First-principles data

crystal & symmetry & system & observed & functional & remark & result \\
\hline
Cd6SSe3Te2 & P3m1 & - & - & r2SCAN meta-GGA & - & mean density of states in a window of roughly ±0.4 eV centred on EF 0.178 states/eV per atom \\
WVS4 & Cmm2 & lattice fixed to that of WMoS4 & - & PBEsol+DMFT & - & largest screened d-shell local moment in the paramagnetic phase 0.296 μ_B; max. instantaneous d moment 1.799 μ_B; effective mass enhancement 1.220 \\
Ge9Si2C & P3m1 & - & - & PBEsol+SOC & - & mean density of states in a window of roughly ±0.4 eV centred on EF 0.112 states/eV per atom \\
RbCaClBr2 & Cmcm & - & - & GGA-PBEsol & - & lowest Γ-point phonon frequency excluding acoustic modes (imaginary reported as negative) 40.92 1/cm \\
La4Pt2Pd2As3P & C2 & +2% (001) biaxial strain & - & HSE06 hybrid DFT & - & calculated E_gap 0.0 eV \\
BaAl2In2O7 & P63/m & pressurized to 4.5 GPa & - & TASK & - & electron effective mass m* 0.45 m_e \\
C6H8N8Se8 & C2/m & pressurized to 3 GPa & - & r2SCAN meta-GGA & - & calculated E_gap 0.0 eV \\
ThPb & P4/mmm & - & - & r2SCAN+SOC & - & mean density of states in a window of roughly ±0.2 eV centred on EF 0.494 states/eV per atom; Fermi-surface average of vF 3.833 10⁵ m/s \\
TiNi7 & P-6m2 & - & - & HSE06 hybrid DFT & - & calculated E_gap 0.0 eV \\
SPF3 & Pnma & - & - & B1WC & - & calculated direct band gap 4.264 eV \\
Zr2TiS6 & P-31c & - & - & r2SCAN+rVV10 & - & electron effective mass m* 0.69 m_e \\
C9H5N & P-1 & - & - & rVV10 & doubtful & electron effective mass m* 2.04 m_e \\
GeIn4STe6 & P-3m1 & -1% (0001) biaxial strain & - & rev-vdW-DF2 & - & mean atomic volume 29 Å^3/atom \\
Pb6Zn4Se2TeS7 & Pm & - & - & WC & doubtful & electron effective mass m* 0.37 m_e \\
CsSnH & P21/m & - & - & GGA-PBEsol & - & polycrystalline shear modulus in the Voigt-Reuss-Hill approximation 5.82 GPa; Hill-averaged Young's modulus 15.06 GPa; Voigt-Reuss-Hill Poisson ratio ν_VRH 0.294; polycrystalline longitudinal sound velocity 2.145 km/s; aggregate shear-wave velocity VS 1.159 km/s \\
Pt3AgCu4 & Pmm2 & -2% uniaxial strain along [010] & - & PET-MAD-S 1.6 (machine-learned potential) & - & mean atomic volume 14 Å^3/atom \\
TlAgCdS2 & P2/c & - & - & GGA-PBEsol & - & cell length a 6.791 Å; cell length b 5.441 Å; unit cell dimension c 6.947 Å; crystallographic density Dx 6.549 g/cm^3; mean nearest-neighbour distance 2.544 Å; β angle of the conventional unit cell 105.1 degrees \\
Sr2Pt3ZnGe4 & P-4m2 & - & - & HSE12 & - & mean atomic volume 20 Å^3/atom \\
krypton & Fm-3m & pressurized to 2 GPa & Kr (solid, Fm-3m) at ambient pressure: electron mass 0.5 m_e (from Wannier series of methyl iodide impurity, impurity absorption spectra) & DFT-LDA & - & electron effective mass m* 0.35 m_e \\
Nb6PdGa & P3 & - & - & SCAN+rVV10 & doubtful: it includes the strain energy of another functional's geometry & energy relative to the Pm-3 ordering -26.55 meV/atom \\
LiP3O8 & C2/m & - & - & HSE06 hybrid DFT & - & calculated E_gap 6.7 eV \\
Cd2PCl & R3m & - & - & GGA-PBEsol & - & calculated E_gap 0.0 eV \\
Na2PdI6 & R-3 & - & - & r2SCAN+D3(BJ) & - & lowest Γ-point phonon frequency excluding acoustic modes (imaginary reported as negative) 35.02 1/cm \\
CoNiSi & Pnma & - & - & r2SCAN meta-GGA & - & mean atomic volume 10 Å^3/atom \\